| crystal | space group | method | result |
|---|---|---|---|
| Fr5Pt3N3 | P-62m | r2SCAN+rVV10 | mean Bader basin volume (Fr) 38.9 Å³; mean Bader basin volume (Pt) 32.7 Å³; mean Bader basin volume (N) 14.2 Å³ |
| B1 Nb1 Ta1 | Cmcm, no. 63 | r2SCAN meta-GGA | elastic constant (C11) 405 GPa; elastic constant (C12) 145 GPa; elastic constant (C13) 167 GPa; elastic constant (C22) 406 GPa; elastic constant (C23) 136 GPa; elastic constant (C33) 438 GPa |
| Cu1 F6 Ir1 | C2/c, no. 15 | r2SCAN meta-GGA | formation energy -1.73 eV per atom |
| Cu2 In5 Sr1 | Immm, no. 71 | r2SCAN meta-GGA | resistivity times mean free path along worst axis 23.2 ×10⁻¹⁶ Ω m² |
| Al1 Ba2 Pt1 Zn6 | R-3m, no. 166 | r2SCAN meta-GGA | formation energy -0.37 eV per atom |
| Au4 Pd1 Pt1 | Amm2, no. 38 | r2SCAN meta-GGA | states at the Fermi level per eV per atom of its element (Pd 4d) 0.31; states at the Fermi level per eV per atom of its element (Pt 5d) 0.48; states at the Fermi level per eV per atom of its element (Au 5d) 0.096 |
| Co1 Ni1 Zn4 | Cmmm, no. 65 | r2SCAN meta-GGA | elastic constant (C44) 18.2 GPa; elastic constant (C55) 66.7 GPa; elastic constant (C66) 68.2 GPa |
| Ag3 Cl6 In1 | P2_1/c, no. 14 | r2SCAN meta-GGA | electrons per atom (filled shells, Ag 4d) 9.9; band centre from the valence band top (filled shells, Ag 4d) -1.72 eV; electrons per atom (filled shells, In 5s) 0.8; band centre from the valence band top (filled shells, In 5s) -7.25 eV; electrons per atom (filled shells, In 5p) 1.4; electrons per atom (filled shells, Cl 3p) 5.5 |
| Ge4 La2 Pt3 Ru1 | P-4m2, no. 115 | r2SCAN meta-GGA | volume 19.1 Å³ per atom |
| Ta5VW6 | Immm | r2SCAN meta-GGA | shear modulus 70.7 GPa; Young's modulus 194 GPa; Poisson ratio 0.37; density 17.3 g/cm³; hydrostatic bulk modulus 255 GPa; universal anisotropy index 0.16 |
| C10H9CuN3O6PV | P-1, no. 2 | r2SCAN+rVV10 | nearest neighbours (N–H) 1.02 Å; nearest neighbours (C–H) 1.08 Å; nearest neighbours (C–N) 1.34 Å; nearest neighbours (P–O) 1.50 Å; nearest neighbours (V–O) 1.60 Å; nearest neighbours (Cu–O) 1.93 Å |
| Ba2 F2 Sb3 Sr4 | I4/mmm, no. 139 | r2SCAN+rVV10 | electrons per atom (filled shells, Ba 5p) 6.0; band centre from the Fermi level (filled shells, Ba 5p) -15.05 eV; electrons per atom (filled shells, Sb 5s) 1.8; band centre from the Fermi level (filled shells, Sb 5s) -9.66 eV; electrons per atom (filled shells, Sb 5p) 4.9; band centre from the Fermi level (filled shells, Sb 5p) -2.84 eV |
| Ba7Ru4O15Br2 | R-3m | r2SCAN meta-GGA | calculated band gap 0.00 eV |
| RbTl2VBr6 | R-3 | r2SCAN+U+rVV10 | hole mass (in the ab plane) 3.6 m_e; hole mass (along c) 13 m_e |
| PaNbVO6 | P-31c | r2SCAN+U | electron effective mass 5.50 electron masses |
| In3 Mg1 Te8 Y3 | R-3m, no. 166 | r2SCAN+rVV10 | electrons per atom (filled shells, Te 5p) 4.6; band centre from the Fermi level (filled shells, Te 5p) -2.39 eV |